First-principles data

monoclinic PtRuSb6 (C2/m); HSE06 with spin-orbit coupling; Eg (HSE06+SOC): 0.11 eV; signed inversion gap at the HSE06 level (positive if normal, negative if inverted): 0.11 eV; topological bandgap Eg,topo (HSE06): 0.00 eV